Computed values

| Formula | Space group | Case | Method | Result | measured |
|---|---|---|---|---|---|
| trigonal CoO6Zn5 | P3m1, trigonal | (0001) biaxial strain, ε∥ = +2%, ε⊥ = 0 | PBE | largest spin moment on one atom 2.670 μB | - |
| TiSi2C3 | P3m1 | - | PBEsol | mean electron effective mass 0.89 electron masses | - |
| trigonal BiGa2N3 | P3m1, trigonal | - | r2SCAN | formation energy -0.03 eV per atom | - |
| trigonal AlInN2 | P3m1, trigonal | +1.5% [0001] uniaxial strain, lateral dimensions fixed | HSE06@PBE | calculated band gap 1.94 eV | Al0.5In0.5N (alloy, wurtzite, P63mc): optical gap 2.56 eV (film, sputtered on sapphire, degenerate n-type 10^20-10^21 cm-3, Burstein-Moss shifted) |
| orthorhombic PbPt3S4 | Pmmm, orthorhombic | - | PBE | density of states within about 0.2 eV of the Fermi level 0.402 states/eV per atom | - |
| Al4PAs3 | Cm | on the lattice of Ga4PAs3 | HSE06 | calculated smallest direct gap 2.498 eV | - |
| monoclinic TiW3 | C2/m, monoclinic | - | EAM (force field) | volume 16.3 Å³ per atom | - |
| orthorhombic CoSi4Ti | Amm2, orthorhombic | - | LDA | volume 12.5 Å³ per atom | - |
| orthorhombic AlAsInSb | Pmm2, orthorhombic | - | PBEsol | formation energy -0.17 eV per atom | - |
| Cs2CoO2 | I4/mmm | - | PET-OMat-S (machine-learned potential) | volume 27.9 Å³ per atom | - |
| In5BN6 | P31m | - | r2SCAN+D3(BJ)-ATM | hole mass (harmonic mean over directions) 0.187 m_e | - |
| tetragonal AlGaN5Sc3 | I4mm, tetragonal | -0.75% isotropic strain within the (001) plane | PBEsol | energy relative to the unstrained cell 1.672 meV/atom; mean in-plane stress, positive in tension -3.275 GPa | - |
| CdZn3O4 | R3m | -1.5% biaxial strain in the (0001) plane | PBEsol | energy relative to the unstrained cell 3.782 meV/atom; mean in-plane stress, positive in tension -2.994 GPa | - |
| orthorhombic Cr2CuO4 | Imma, orthorhombic | - | PBE | formation energy -1.63 eV per atom | Cr2CuO4 (tetragonal, I41/amd): formation enthalpy -1293.3 kJ/mol, or -1.9149 eV/atom (298 K) |
| trigonal C8PbSi7 | P3m1, trigonal | - | PBE | calculated smallest direct gap 1.190 eV | - |
| rhombohedral Hf2S6Zr | R-3, rhombohedral | - | GW (G₀W₀@PBE) | calculated smallest direct gap 2.281 eV | - |